PBEsol + non-self-consistent spin-orbit coupling on rescaled r2SCAN geometries gives an isolated 0.66 nm thick (001) slab of Al3 Hf1 (space group No. 139) (D022-ordered, 3-monolayer slab, Al termination at both surfaces) a density of states at the Fermi level of 0.523 states/(eV atom).